Computed values

Task: estimate the r²SCAN result for AgCuF₃ in I4/mmm.
Answer: electron effective mass in the ab plane 1.6 mₑ and c-axis electron effective mass 3.4 mₑ

Q: What does r²SCAN+U give for Eu₃P₂S₈ in R3̄c?
A: The average spin moment m_s per Eu site including the moments it induces is 6.98 μB.

Task: estimate the r²SCAN result for VWMo₃ in Cmcm.
Answer: closest V–Mo contact distance 2.68 angstrom, Mo–Mo nearest-neighbor distance 2.70 angstrom and closest W–Mo contact distance 2.70 angstrom

Q: What does r²SCAN+U give for NaTl₂UCl₆ in C2/m?
A: The per-atom electron population of the occupied Cl(3p) states is 5.5 and the chlorine 3p band centre (filled states only, valence band top at zero) is -4.13 eV.

Task: estimate the r²SCAN+U+rVV10 result for CoAuF₆ in P1̄.
Answer: closest Co–F contact distance 1.76 angstrom and closest Au–F contact distance 1.94 angstrom

Q: What does r²SCAN give for NbV₅W₆ in Immm?
A: The average Bader charge of Nb is 0.57 e, the average Bader charge of V is 0.75 e and the average Bader charge of W is -0.72 e.

Task: estimate the r²SCAN result for AgInF₆ in R3̄.
Answer: total magnetic moment per atom 0.0 Bohr magnetons per atom

Q: What does r²SCAN+rVV10 give for K2AgCuCl4 in Imma?
A: The per-atom electron population of the occupied K(3p) states is 6.0, the potassium 3p band centre (filled states only, valence band top at zero) is -13.40 eV, the per-atom electron population of the occupied Ag(4d) states is 9.9, the silver 4d band centre (filled states only, valence band top at zero) is -2.75 eV, the per-atom electron population of the occupied Cu(3d) states is 9.8 and the copper 3d band centre (filled states only, valence band top at zero) is -0.40 eV.

Q: What does r²SCAN give for Na₂IrCuH₆ in P3̄m1?
A: The principal component of the electric field gradient at the sodium site is 1.33 ×10²¹ V/m², the quadrupole asymmetry parameter for sodium is 0.00, the magnitude of the Na quadrupole coupling constant is 3.35 MHz, the maximum sodium nuclear quadrupole resonance (NQR) frequency is 1.67 MHz, the principal component of the electric field gradient at the copper site is -10.7 ×10²¹ V/m² and the quadrupole asymmetry parameter for copper is 0.00.

Q: What does r²SCAN give for Ag₆ThF₁₂ in R3̄?
A: The density of states at the Fermi level with spin-orbit coupling is 0.54 per eV per atom.

Q: What does r²SCAN+rVV10 give for Y2GeSb in Cmcm?
A: The product of resistivity and electron mean free path along the least favourable axis is 81.8 ×10⁻¹⁶ Ω m².

Task: estimate the r²SCAN result for TaNbC in P3m1.
Answer: per-atom electron population of the occupied Ta(5d) states 3.8, barycentre of the filled part of the Ta 5d band referenced to the Fermi energy -2.99 eV, per-atom electron population of the occupied Nb(4d) states 4.0, barycentre of the filled part of the Nb 4d band referenced to the Fermi energy -2.82 eV, per-atom electron population of the occupied C(2p) states 3.2 and barycentre of the filled part of the C 2p band referenced to the Fermi energy -4.68 eV